Calculated properties

RbNdO2 (rubidium neodymium oxide) (space group R-3m, no. 166), (11-20) face, 3.6 Å film
functional: r2SCAN meta-GGA
surface formation energy: 0.7 J/m2

RhPt2 (space group I41/amd), (101) surface, 7.6 Å film
functional: HSE06 hybrid DFT
remark: doubtful: it includes the strain energy of another functional's geometry
surface formation energy: 2.3 J/m2

Sr2Zr3O8 (strontium zirconium oxide) (space group C2/m, no. 12), (110) face, 5.6 Å film
functional: HISS
remark: doubtful: it includes the strain energy of another functional's geometry
surface formation energy: 1.1 J/m2

ordered In0.2Al0.8P0.8As0.2(100) surface (space group Imm2, no. 44), 7.9 Å film
functional: r2SCAN meta-GGA
surface formation energy: 0.9 J/m2

Cs3PtO4 (cesium platinum oxide) (space group I4/mmm, no. 139), (100) face, 16.8 Å film
functional: SOGGA
remark: doubtful: it includes the strain energy of another functional's geometry
surface formation energy: 0.4 J/m2

Zr-Ti-Pd compound ZrTiPd (space group P4/nmm, no. 129), (100) face, 7.9 Å film
functional: PET-OMAD-S (machine-learned potential)
surface formation energy: 2.1 J/m2

Ti-Ni compound Ti5Ni3 (space group P4/mmm, no. 123), (110) face, 6.3 Å film
functional: DFT-LDA
remark: doubtful: it includes the strain energy of another functional's geometry
surface formation energy: 2.2 J/m2

D019 WIr3 (space group P63/mmc), (10-10) surface, 14.3 Å film
functional: r2SCAN+D3(BJ)-ATM
surface formation energy: 3.5 J/m2

Mg2LaSnGe (magnesium lanthanum tin germanide) (space group I4mm, no. 107), (100) face, 8.8 Å film
functional: DFT (PBEsol)
surface formation energy: 1.1 J/m2

ordered Cd0.6Hg0.4S0.8Se0.2(100) surface (space group I-4m2, no. 119), 4.2 Å film
functional: PET-MAD-S 1.6+D3(BJ) (machine-learned potential)
surface formation energy: 0.4 J/m2

W-Pt-Au compound WPtAu (space group P4/nmm, no. 129), (100) face, 6.9 Å film
functional: r2SCAN+SOC
surface formation energy: 2.3 J/m2

orthorhombic Cu2CdGeSe4(010) surface, 13.7 Å film
functional: r2SCAN+rVV10
surface formation energy: 0.6 J/m2